Crystal & System & Functional & Remark & E$_{ads}$ before reaction (negative = bound) [eV] & Product energy referenced to the separated reactants [eV] \\
\hline
clean Si(001)-(2×1) surface, ε$_{xx}$ = ε$_{yy}$ = +3.0% & reaction AsH3(g) → AsH2* + H* (dissociative adsorption) at the two atoms of one dimer (bare Si and bare Si), 2.51 nm² cell & r2SCAN+rVV10 & not checked against measurements & -1.00 & -2.60 \\